splitting of surface-bound SiCl2OC(CH3)(CHC(CH3)(O)) into surface-bound acac and SiCl2 fragments on the RuSi(110) slab (structure type CsCl) terminated by Ru and Si, acac: acetylacetonate by rev-vdW-DF2 → O-Si bond length in the transition state (breaking bond) 2.93 Å, imaginary frequency of the transition state (magnitude, rigid slab) 30 1/cm, q_ads(TS), net Bader charge -0.82 e, change in forward activation energy on including zero-point energy -0.02 eV
elementary step SiI2OCH(CH2N(CH3)2)(CH3)* → SiI2* + dmap* over Ni-terminated δ-Ni2Si(100) in the b < a < c setting, dmap: 1-dimethylamino-2-propoxide by rev-vdW-DF2 (remark: a lower path, on which other bonds change too, may exist) → O-Si bond length in the transition state (breaking bond) 2.37 Å, imaginary frequency of the transition state (magnitude, rigid slab) 68 1/cm, q_ads(TS), net Bader charge -0.42 e, change in forward activation energy on including zero-point energy -0.01 eV
SiH2OH* dissociation into SiH2* and OH* on Mo(110) by rev-vdW-DF2 → O-Si bond length in the transition state (breaking bond) 2.54 Å, imaginary frequency of the transition state (magnitude, rigid slab) 119 1/cm, q_ads(TS), net Bader charge -0.82 e, change in forward activation energy on including zero-point energy -0.01 eV
the reaction SiOC(CH3)(CHC(CH3)(O))* → acac* + Si* on Ru(10-15), acac: acetylacetonate by rev-vdW-DF2 → O-Si bond length in the transition state (breaking bond) 2.93 Å, imaginary frequency of the transition state (magnitude, rigid slab) 66 1/cm, q_ads(TS), net Bader charge -0.40 e, change in forward activation energy on including zero-point energy 0.00 eV
the reaction SiI2OC(CH3)(CHC(CH3)(O))* → acac* + SiI2* on Ni/Si-terminated NiSi(111), acac: acetylacetonate by rev-vdW-DF2 → O-Si bond length in the transition state (breaking bond) 2.49 Å, imaginary frequency of the transition state (magnitude, rigid slab) 42 1/cm, q_ads(TS), net Bader charge -1.84 e, change in forward activation energy on including zero-point energy -0.05 eV
elementary step SiCl2OCH(CH3)2* + * → CH3CH(CH3)O* + SiCl2* on Si-terminated TiSi2(111) in the C54 phase by rev-vdW-DF2 → O-Si bond length in the transition state (breaking bond) 3.33 Å, imaginary frequency of the transition state (magnitude, rigid slab) 66 1/cm, q_ads(TS), net Bader charge -1.06 e, change in forward activation energy on including zero-point energy -0.03 eV
SiHOH* dissociation to OH* and SiH* on the silicon-terminated hexagonal MoSi2(10-11) surface by rev-vdW-DF2 → O-Si bond length in the transition state (breaking bond) 2.21 Å, imaginary frequency of the transition state (magnitude, rigid slab) 139 1/cm, q_ads(TS), net Bader charge -0.57 e, change in forward activation energy on including zero-point energy -0.03 eV
splitting of SiH2OCH3* into CH3O* and SiH2* on the TaSi2(10-12) surface with silicon as the outermost layer by rev-vdW-DF2 → O-Si bond length in the transition state (breaking bond) 2.30 Å, imaginary frequency of the transition state (magnitude, rigid slab) 123 1/cm, q_ads(TS), net Bader charge -0.87 e, change in forward activation energy on including zero-point energy -0.03 eV
reaction SiO* → O* + Si* on Si-terminated Mo3Si(110) by rev-vdW-DF2 → O-Si bond length in the transition state (breaking bond) 2.29 Å, imaginary frequency of the transition state (magnitude, rigid slab) 148 1/cm, q_ads(TS), net Bader charge -1.31 e, change in forward activation energy on including zero-point energy -0.03 eV
surface reaction SiH3OC(CH3)(CHC(CH3)(O))(ads) → acac(ads) + SiH3(ads) on PtSi(011) with Si termination (lattice parameters b < a < c), acac: acetylacetonate by rev-vdW-DF2 (remark: the saddle is mainly another motion than the bond's breaking) → O-Si bond length in the transition state (breaking bond) 1.74 Å, imaginary frequency of the transition state (magnitude, rigid slab) 43 1/cm, q_ads(TS), net Bader charge -0.30 e, change in forward activation energy on including zero-point energy -0.01 eV
surface step SiIOC(CH3)(CHC(CH3)(O))* → acac* + SiI* on the Co/Si-terminated CoSi(100) surface, acac: acetylacetonate by rev-vdW-DF2 (remark: the saddle has no imaginary mode on a rigid slab; close to its periodic image, so may depend on the cell's size; the barrier may be too low, as DFT didn't follow the whole path) → O-Si bond length in the transition state (breaking bond) 2.39 Å, q_ads(TS), net Bader charge -1.03 e, change in forward activation energy on including zero-point energy -0.03 eV